First-principles data

| compound | space group | system | functional | remark | magnetic moment [μB per atom] | observed |
|---|---|---|---|---|---|---|
| Mn4STe3 | R3m | - | HSE06 | not the ground state | 2.50 | - |
| L12 CrPt3 | Pm-3m | -1.5% biaxial strain in the (001) plane | PBEsol | - | 0.65 | unstrained CrPt3 (Cu3Au type, Pm-3m): saturation moment per atom = 0.545 μB (0 K, ordered state) |
| Mn2CoB2 | Cmmm | - | PBEsol+SOC | - | 1.12 | - |
| monoclinic La2CrMoO8 | C2, no. 5 | uniaxial [001] strain of +3%, laterally clamped | TM | - | 0.17 | - |
| tetragonal Co4Ni5 | I4/mmm, no. 139 | - | LDA+SOC | - | 1.04 | - |
| trigonal DyMn2O6 | P-31m, no. 162 | - | HSE06 | - | 0.00 | - |
| orthorhombic vanadium diselenide (VSe2) | Pbca, no. 61 | keeping the HfSe2 lattice | HSE06 | - | 0.33 | - |
| orthorhombic Co4SiGe | Imma, no. 74 | - | HSE06 | - | 1.16 | - |
| monoclinic FeCoNi3 | Cm, no. 8 | - | r2SCAN+rVV10 | - | 1.34 | - |
| FeNiP | P-62m | +3.6% shear strain between [11-20] and [0001] | PBEsol | - | 0.39 | - |
| α-Sr2VO4 | I4/mmm | +1% biaxial strain in the (001) plane | r2SCAN | - | 0.14 | - |
| Mn5CoPt2 | I4/mmm | - | PBEsol | doubtful | 0.50 | - |
| monoclinic VSnS2Se2 | Pm, no. 6 | external pressure of 6 GPa | LDA | - | 0.11 | - |
| tetragonal NiAu | P4/nmm, no. 129 | external pressure of 2 GPa | r2SCAN | - | 0.34 | - |
| tetragonal Li2MnSnSe4 | I-4, no. 82 | biaxially strained by -3% in the (001) plane | PBEsol | - | 0.00 | - |
| trigonal LiRuF6 | P312, no. 149 | biaxially strained by +1.2% in the (0001) plane | MS2 | - | 0.38 | - |
| rhombohedral Mn3Fe5 | R32, no. 155 | - | r2SCAN | - | 3.06 | - |
| orthorhombic MnFe2Ge3 | Cmmm, no. 65 | - | HSE06 | - | 1.42 | - |
| La2GdAl3Te6 | P1 | - | PBEsol | - | 0.58 | - |
| Ruddlesden-Popper Sr3Fe2O6 | - | - | WC | not the ground state | 0.80 | - |
| NiCu | Pm-3m | - | AM05 | - | 0.11 | - |
| tetragonal Na2MnGeS4 | I-4, no. 82 | - | r2SCAN | - | 0.00 | - |
| tetragonal MnGaSn | I4mm, no. 107 | +1.5% biaxial strain in (001), no Poisson relaxation | PBEsol | - | 0.00 | - |
| TiVS2Se2 | P-3m1 | - | rVV10 | - | 0.13 | - |
| tetragonal La4Ti2MgZnN2 | I4/mmm, no. 139 | - | PBEsol+SOC | - | 0.25 | - |
| monoclinic IrClBr3 | Cc, no. 9 | - | r2SCAN | - | 0.20 | - |
| tetragonal MnPd8 | I4/mmm, no. 139 | - | PBEsol | - | 0.58 | - |
| FeC2N2S2 | C2/m | - | LDA | not the ground state | 0.57 | - |
| orthorhombic Ni5Al | Cmmm, no. 65 | uniaxially strained by -3% along [001] | PBEsol | - | 0.21 | - |
| tetragonal Zr3FeZn2 | P4/mmm, no. 123 | - | PBEsol | - | 0.08 | - |
| CaVNiAs2 | I-4m2 | on the lattice of SrVNiAs2 | PBEsol | - | 0.21 | - |
| TiAu2Zn | P4/mmm | on the lattice of ScAu2Zn | r2SCAN | - | 0.28 | - |